Calculated properties

[HSE06@PBE] CsRbIn2Cl6 (space group F-43m): theoretical E_g = 2.11 eV
[DFT-PBE] Cs2LiBiCl6 (space group P4/mmm): hole effective mass m_h* harmonically averaged over directions = 2.348 m_e
[DFT-PBE] Na2TaNbO6 (space group R-3): theoretical E_g = 2.31 eV
[DFT-PBEsol] Fe3Se4 (triiron tetraselenide) (space group C2/m): d_avg (Fe site to first-shell neighbours) = 2.472 Å
[MACE-MPA-0 (machine-learned potential)] Cu2Sc3GaO8 (space group R-3m), +3% (11-20) biaxial strain, out-of-plane dimension fixed: strain-induced change in total energy = 19.75 meV/atom, mean in-plane stress σ_∥ (positive = tensile) = 8.114 GPa
[EAM (force field)] TaCoMo (space group P3m1): volume = 15.2 Å³ per atom
[DFT-PBE] Ba3ZrSn2O9 (space group Cmmm): volume = 14.8 Å³ per atom
[r²SCAN+rVV10] TiNbGe4 (space group F222): theoretical E_g = 0.00 eV